First-principles data

At the GGA-PBEsol level, Hf2NbO8W (#6) (at the lattice parameters of NbWTi2O8) shows a density of states within about 0.4 eV of the Fermi level of 0.281 states/eV per atom.
According to r2SCAN+rVV10, MoReTe4 (#12) (under uniaxial strain of +2.4% in the [010] direction) has a density of states within about 0.4 eV of the Fermi level of 0.404 states/eV per atom.